First-principles data

We ran PBEsol+SOC on FeO4Ta (space group I-4m2, no. 119) (biaxially strained by -3.6% in the (001) plane) and found that its magnetization M is 0.00 μ_B/atom.

We ran PBEsol+SOC on NiY2SiO6 (space group R-3) and found that its magnetization M is 0.20 μ_B/atom.

When F6ReSr (space group R-3, no. 148) is calculated with HSE, the magnetization M is 0.38 μ_B/atom.

When S5SeV3 (space group P3m1, no. 156) is calculated with PBEsol+SOC, the magnetization M is 0.24 μ_B/atom.